Ga4 La1 Ni2 Ru1 (R-3m)
functional: r2SCAN
remark: metallic, and in good metals electrons carry most of the heat
bulk/shear modulus ratio: 1.89
longitudinal sound velocity: 4.91 km/s
shear wave velocity: 2.73 km/s
average sound speed v_avg: 3.04 km/s
Debye temp.: 356 K
minimum lattice contribution to the thermal conductivity: 0.89 W/(m·K)

HgCrO4 (Cmcm)
functional: r2SCAN
modulus of rigidity: 7.4 GPa
Young's modulus (Y): 21.1 GPa
Poisson coefficient: 0.43
crystal density: 5.84 g/cc
bulk modulus: 43.9 GPa
Ranganathan–Ostoja-Starzewski anisotropy index: 13
measured: HgCrO4 (P21/c): density = 6.14 g/cm³

Ag1 Cu1 Zr2 (P4mm)
functional: r2SCAN
modulus of rigidity: 49.7 GPa
Young's modulus (Y): 131 GPa
Poisson coefficient: 0.32
crystal density: 7.86 g/cc
bulk modulus: 118 GPa
Ranganathan–Ostoja-Starzewski anisotropy index: 0.59

Ag1 Ga4 In1 Te8 (C2)
functional: r2SCAN + spin-orbit coupling
spin-orbit split-off energy: 0.56 eV
SOC-induced valence-band spin splitting: 0.00 meV
linear-in-k valence-band spin-splitting parameter: 0.16 eV Å
spin splitting Δ_CB: 8 meV
conduction-band spin-splitting coefficient α: 0.55 eV Å

Au2 Cu1 Mg8 (C2/m)
functional: r2SCAN
real part of the dielectric function at 633 nm: -25
ε″(633 nm): 18

Cu2 Ga1 Sc3 (P-3m1)
functional: r2SCAN
bare Drude plasma energy: 3.76 eV
smallest principal Drude plasma energy ħω_p: 3.62 eV
lowest plasmon excitation energy: 13.48 eV
solar-weighted absorptance of an optically thick sample: 48 %
daylight transmission at 10 nm thickness: 36 %
hyperbolic spectral bandwidth Δ(ħω): 0.00 eV

As1 Cs1 Cu1 K1 (P21/m)
functional: r2SCAN+rVV10 shifted to the HSE06 gap
calculated absorption onset relative to the band gap: 0.53 eV
E_onset (direct absorption, α = 10/μm): 2.41 eV
ideal PCE at 0.5 μm absorber thickness (direct transitions only): 22.8 %

Al6 Mg1 Rh5 (Immm)
functional: r2SCAN
average net Bader charge per Mg atom: 1.58 e
average net Bader charge per Rh atom: -2.53 e
average net Bader charge per Al atom: 1.85 e

Al3 Au6 La2 (R-3c)
functional: r2SCAN
remark: metallic, and in good metals electrons carry most of the heat
bulk/shear modulus ratio: 3.24
longitudinal sound velocity: 3.71 km/s
shear wave velocity: 1.74 km/s
average sound speed v_avg: 1.96 km/s
Debye temp.: 214 K
minimum lattice contribution to the thermal conductivity: 0.54 W/(m·K)

PdAg2 (C2/m)
functional: r2SCAN
R(450 nm): 55 %
R(550 nm): 60 %
R(633 nm): 61 %
R(650 nm): 61 %

alpha-sodium metavanadate
functional: r2SCAN shifted to the HSE06 gap
n_∞: 1.88
high-frequency dielectric constant ε_∞: 3.55
index of refraction n for 589 nm light: 1.93
optical birefringence (λ → ∞): 0.129
Δn at 589 nm: 0.129
Abbe number V_d: 24
measured: NaVO3 (β, metamunirite, Pnma): refractive index = 1.78 (at 589 nm, least principal value)

Mg2 Rb2 S2 Se1 (C2/m)
functional: r2SCAN+rVV10
electron density-of-states effective mass: 0.32 m_e
conduction-band effective DOS at 300 K: 4.6e+18 cm⁻³
energy of the next conduction band above the lowest one: 1.65 eV
m_h*: 1.4 m_e
effective hole mass for density of states calculations: 3.8 m_e
valence band effective density of states N_v at 300 K: 1.9e+20 cm⁻³